Calculated properties

water attack on cluster-modeled InP (In(OH)2(H2O)-PH2) with In-P bond rupture in aqueous solution, no further explicit waters, etchant at 1 mol/L, hydrolysis
functional: ωB97M-V/C-PCM//B3LYP-D4
remark: this method missed its lab check; the change with temperature is unreliable; the metal has fewer neighbors than in many solids, so may react far more easily than its film; the metal may hold too few waters; ωB97M-V's barriers on metals are below measured ones
log10(k_Eyring/s⁻¹) per bond at 80 °C in pure water: -3.6
log10(k_Eyring/s⁻¹) per bond at 160 °C in pure water: -1.5

Si-O bond-breaking step in wet etching of low-k SiCOH (modeled by the Si(CH3)F2-OSiH3 cluster) by aqueous HF2⁻, 3 further explicit waters, etchant at 1 mol/L, associative path
functional: DLPNO-CCSD(T)/CBS//B3LYP-D4 plus ωB97M-V/SMD solvation
remark: this method missed its lab check; the change with temperature is unreliable; the vibrations don't confirm a saddle
log₁₀(k_TST/s⁻¹) per bond (80 °C, [etchant] = 1 M): 3.5